Simulation summary

slab model of the orthorhombic Pca21 ZrO2 (111) surface (free-standing, 5 cation layers), c-axis polarization, NH-for-O substitution on both sides of the slab (4 per side, cell area 46 Å²) by r²SCAN+rVV10 (remark: not checked against measurements) -> Δd_1,2/d_bulk (cation layers counted from the positive-polarization face) -1.8 %, Δd_2,3/d_bulk (cation layers counted from the positive-polarization face) 0.7 %, Δd_3,4/d_bulk (cation layers counted from the positive-polarization face) 0.6 %, Δd_4,5/d_bulk (cation layers counted from the positive-polarization face) -3.0 %
slab model of the orthorhombic Pca21 HfO2 (110) surface (free-standing, 8 cation layers), polar axis ∥ c, adsorbate-free by r²SCAN+rVV10 (remark: this method missed its lab check) -> cation interlayer relaxation Δd_1,2 vs. bulk (counted from the surface inward, top and bottom averaged) -17.5 %, cation interlayer relaxation Δd_2,3 vs. bulk (counted from the surface inward, top and bottom averaged) 7.8 %, cation interlayer relaxation Δd_3,4 vs. bulk (counted from the surface inward, top and bottom averaged) -5.7 %, cation interlayer relaxation Δd_4,5 vs. bulk (counted from the surface inward, top and bottom averaged) 3.3 %